Computed values

At the rev-vdW-DF2//r²SCAN+rVV10 level, the reaction 1/2 O2(g) → O(surface) on diamond(111), with one H on each top C atom, after adsorbing 1.1 O per nm² (0.88 nm² cell) (remark: r2SCAN+rVV10 missed its lab check on metals) shows a ΔEr averaged over coverage from 0 to this value of -1.62 eV.
At the HSE06//r²SCAN+rVV10 level, the reaction 1/2 I2(g) → I(surface) on I/Si(100), coverage 13.5 I nm⁻², adsorbed on the clean p(2×2) buckled-dimer reconstruction (1.18 nm² cell) (remark: r2SCAN+rVV10 missed its lab check on metals; a rebuilt layer, which a real surface needn't reach) shows a ΔEr averaged over coverage from 0 to this value of -0.78 eV and an average reaction energy from 10.2 per nm² to this coverage of 0.00 eV.
According to r²SCAN+rVV10, the reaction HCl(g) → Cl(surface) + 1/2 H2(g) on initially bare Ru(10-10), after adsorbing 2.2 Cl per nm² (0.92 nm² cell) (remark: this method missed its lab check; its electronic state is in doubt; r2SCAN+rVV10's magnetism here may be an artefact) has a ΔEr averaged over coverage from 0 to this value of -1.87 eV.
According to RPBE//r²SCAN+rVV10, the reaction H(g) → H(surface) on bare rutile SnO2(110) after adsorption of 14.0 H per nm² (1.29 nm² cell) (remark: not checked against measurements; a rebuilt layer, which a real surface needn't reach; electrons probably enter the slab's conduction band, so it's sensitive to the cell and method; sensitive to the slab's thickness) has a ΔEr averaged over coverage from 0 to this value of -2.78 eV.
According to HSE06//r²SCAN+rVV10, the reaction 1/2 H2(g) → H(surface) on 4H-SiC(0001), with one H on each top Si atom, after adsorbing 12.2 H per nm² (0.98 nm² cell) (remark: r2SCAN+rVV10 missed its lab check on metals; a rebuilt layer, which a real surface needn't reach; on the hexagonally stacked one of this polytype's two terraces) has a ΔEr averaged over coverage from 0 to this value of 0.16 eV and an average reaction energy from 8.1 per nm² to this coverage of 0.21 eV.
According to r²SCAN+rVV10, the reaction O(g) → O(surface) on ZrN(100) + 9.5 O/nm² (adsorbed on the bare surface) (0.84 nm² cell) (remark: not checked against measurements; a rebuilt layer, which a real surface needn't reach; the slab may be too thin) has a ΔEr averaged over coverage from 0 to this value of -7.05 eV.
At the HSE06//r²SCAN+rVV10 level, the reaction HF(g) → HF(surface, split or whole) on reconstructed alpha-cristobalite SiO2(101) slab with NH2, 4.9 HF per nm² adsorbed (1.63 nm² cell) (remark: not checked against measurements; the surface is metastable, as it has a lower form) shows a ΔEr averaged over coverage from 0 to this value of -1.08 eV and an average reaction energy from 3.7 per nm² to this coverage of -1.11 eV.
At the r²SCAN+rVV10 level, the reaction HCl(g) → HCl(surface, split or whole) on HCl-treated MoO3(010) (alpha phase, bare before treatment, 5.4 molecules adsorbed per nm²) (1.29 nm² cell) (remark: not checked against measurements; a rebuilt layer, which a real surface needn't reach; the slab may be too thin) shows a ΔEr averaged over coverage from 0 to this value of -0.34 eV and an average reaction energy from 3.1 per nm² to this coverage of -0.33 eV.
At the RPBE//r²SCAN+rVV10 level, the reaction HCl(g) → HCl(surface, split or whole) on rearranged form of hydroxylated tetragonal SrTiO3(001), SrO-ended, with OH that bridge two Sr and lattice OH, after adsorbing 3.3 HCl per nm² (1.21 nm² cell) (remark: not checked against measurements; a rebuilt layer, which a real surface needn't reach) shows a ΔEr averaged over coverage from 0 to this value of -1.34 eV and an average reaction energy from 1.7 per nm² to this coverage of -1.18 eV.
According to rev-vdW-DF2//r²SCAN+rVV10, the reaction S(g) → S(surface) on C54-TiSi2(001), restructured from the clean surface, after adsorbing 11.5 S per nm² (1.57 nm² cell) (remark: not checked against measurements; a rebuilt layer, which a real surface needn't reach) has a ΔEr averaged over coverage from 0 to this value of -4.61 eV.
At the HSE06//r²SCAN+rVV10 level, the reaction HBr(g) → HBr(surface, split or whole) on hexagonal La2O3(0001), originally bare, with an adsorbed HBr density of 7.5 nm⁻² (1.20 nm² cell) (remark: not checked against measurements; a rebuilt layer, which a real surface needn't reach) shows a ΔEr averaged over coverage from 0 to this value of -2.09 eV and an average reaction energy from 5.8 per nm² to this coverage of -2.45 eV.
At the HSE06//r²SCAN+rVV10 level, the reaction HCl(g) → HCl(surface, split or whole) on hydroxyl-covered MgO(111) with a starting bridging OH coverage of 13.1 nm⁻², after HCl adsorption to 1.1 nm⁻² (0.92 nm² cell) (remark: not checked against measurements) shows a ΔEr averaged over coverage from 0 to this value of -0.92 eV.
At the rev-vdW-DF2//r²SCAN+rVV10 level, the reaction Br(g) → Br(surface) on InP(110) + 1.4 Br/nm² (adsorbed on the bare surface) (1.47 nm² cell) (remark: r2SCAN+rVV10 missed its lab check on metals) shows a ΔEr averaged over coverage from 0 to this value of -2.58 eV.
At the RPBE//r²SCAN+rVV10 level, the reaction H2S(g) → S(surface) + H2(g) on TiN(100) + 1.4 S/nm² (adsorbed on the bare surface) (0.71 nm² cell) (remark: not checked against measurements; a rebuilt layer, which a real surface needn't reach) shows a ΔEr averaged over coverage from 0 to this value of -0.55 eV.
According to HSE06//r²SCAN+rVV10, the reaction HBr(g) → HBr(surface, split or whole) on initially clean anatase TiO2(001) after adsorption of 10.9 HBr/nm² (1.28 nm² cell) (remark: not checked against measurements; a lower structure may exist; a rebuilt layer, which a real surface needn't reach; the starting surface has a lower form) has a ΔEr averaged over coverage from 0 to this value of -0.71 eV and an average reaction energy from 7.0 per nm² to this coverage of -0.14 eV.
At the HSE06//r²SCAN+rVV10 level, the reaction I(g) → I(surface) on I/Ge(100), coverage 4.7 I nm⁻², adsorbed on the clean p(2×2) buckled-dimer reconstruction (1.28 nm² cell) (remark: r2SCAN+rVV10 missed its lab check on metals) shows a ΔEr averaged over coverage from 0 to this value of -2.44 eV.